Calculated properties

A neutral Al vacancy (site 2 of 2) in InAl2P3 (space group P3m1) (24-atom cell, from the pure elements) was studied in PET-OMat-S+D3(BJ) (machine-learned potential), where its formation energy equals 4.89 eV.
A neutral Zr-on-Ti antisite in ZrTiC2 (space group P4/mmm) (32-atom cell, from the pure elements) was studied in GGA-PBE, where its formation energy equals -0.27 eV.
A neutral nitrogen vacancy (next to 4 Ta and 2 W) in orthorhombic WTaN$_2$ (space group Pmm2, #25) (relative to the pure elements, supercell of 32 atoms) was studied in r2SCAN+rVV10 (remark: doubtful: it includes the strain energy of another functional's geometry), where its formation energy equals 2.65 eV.
A neutral In-on-As antisite (site 2 of 7) in In2Ga5As7 (space group P1) (28-atom cell, from the pure elements) was studied in PBEsol+D3(BJ) (remark: doubtful: it includes the strain energy of another functional's geometry), where its formation energy equals 1.96 eV.
Within PBE+D3(BJ), a neutral gallium vacancy in trigonal GaIn$_3$Se$_4$ (space group P3m1, #156) (relative to the pure elements, supercell of 32 atoms) (remark: doubtful) is found to have a formation energy of 2.14 eV.
Within GGA-PBE, a neutral germanium vacancy (site 2 of 2) in monoclinic Ge$_3$SiO$_8$ (space group P2/m, #10) (relative to the pure elements, supercell of 48 atoms) is found to have a formation energy of 11.05 eV.
Within r²SCAN, a neutral oxygen vacancy (site 2 of 2) in monoclinic ZrHfGe$_2$O$_8$ (space group C2, #5) (relative to the pure elements, supercell of 24 atoms) is found to have a formation energy of 4.40 eV.
Within MACE-MPA-0 (machine-learned potential), a neutral Nb-on-Hf antisite in HfZrNbN3 (space group Imm2) (30-atom cell, from the pure elements) is found to have a formation energy of 1.61 eV.
A neutral silicon vacancy in rhombohedral ZrGe$_3$Si$_2$N$_8$ (space group R$\bar{3}$m, #166) (relative to the pure elements, supercell of 28 atoms) was studied in GGA-PBEsol, where its formation energy equals 9.95 eV.
Within PET-MAD-S 1.6+D3(BJ) (machine-learned potential), a neutral cadmium antisite on the zinc site in trigonal ZnHgCd$_2$Te$_4$ (space group P3m1, #156) (relative to the pure elements, supercell of 32 atoms) is found to have a formation energy of -0.10 eV.
Within PET-MAD-S 1.6 (machine-learned potential), a neutral carbon vacancy (next to 1 Si) in trigonal GeSi$_2$C$_2$Sn (space group P3m1, #156) (relative to the pure elements, supercell of 24 atoms) is found to have a formation energy of 1.19 eV.
A neutral Si vacancy (site 5 of 6) in Ge3Si6C (space group Cm) (30-atom cell, from the pure elements) was studied in PET-OMat-S (machine-learned potential), where its formation energy equals 2.37 eV.